Calculations on fluorite-type PtAl2 with r2SCAN yield a superconducting gap parameter Δ of 0.066 meV, a superconducting London penetration depth of 29 nm, a ξ of 2400 nm, a γ (with electron-phonon mass enhancement) of 3.8 mJ/(K² mol of formula units), a total DOS at the Fermi level (both spins) of 0.38 per eV per atom and an unscreened plasma energy ħω_pl of 8.2 eV.